First-principles data

The (100) surface of α-cristobalite GeO2 (P41212) (7.4 Å film) was studied in PBEsol, where its electron affinity equals 5.05 eV.
tetragonal ordered W0.5Mo0.5Si2(110) surface (P4/mmm, #123) (6.8 Å thin film) was studied in PBEsol, where its density of states within about 0.2 eV of the Fermi level equals 0.621 states/eV per atom.
Be2PI (R3m) was studied in PBE+D3(BJ), where its lattice constant a equals 3.699 Å, its lattice constant c equals 19.91 Å, its density equals 3.716 g/cm³, its mean distance to the nearest neighbour equals 2.174 Å and its mean spacing of the layers equals 6.635 Å.
Within PBEsol, a neutral missing Al atom (VAl) in trigonal ScInAlN3 (P3m1, #156) (24-atom host supercell) (remark: doubtful: the moment doesn't fit the electron count, so bands are partly filled on this k-mesh) is found to have a net spin moment of the cell of 1.25 μB and a largest spin moment on one atom of 0.259 μB.
Y2Sc5N7 (C2/m) was studied in PBE, where its formation energy equals -2.05 eV/atom.
tetragonal RhCuAl4(100) surface (I422, #97) (5.9 Å thin film) was studied in LDA (remark: doubtful), where its density of states within about 0.2 eV of the Fermi level equals 0.436 states/eV per atom.
Within r²SCAN, the (010) surface of Cd2Zn2Se3Te (Cm) (4.2 Å film) is found to have an electron affinity of 3.23 eV.
Within PBE, a neutral missing Pt atom (VPt) in trigonal PtCuAl3 (P3m1, #156) (30-atom cell, μ_i = μ_i(pure element)) is found to have a formation energy of 3.11 eV.